First-principles data

r2SCAN+SOC predicts that Zr₂Pt₂AlBi [I4̄2d, #122] has a direction-averaged hole mass mh (harmonic mean) of 0.588 mₑ.
DFT (PBEsol) gives SnSiO₄ [Pc, #7] (remark: doubtful) a direction-averaged hole mass mh (harmonic mean) of 2.917 mₑ.
DFT-LDA predicts that a free-standing 2D crystal of Ge₃S₂I₂ [C2/m, #12] (number of layers: 2) (remark: doubtful) has a direction-averaged hole mass mh (harmonic mean) of 0.143 mₑ.
r2SCAN+D3(BJ) predicts that Al₅PAsSb₃ [Imm2, #44] has a direction-averaged hole mass mh (harmonic mean) of 0.250 mₑ.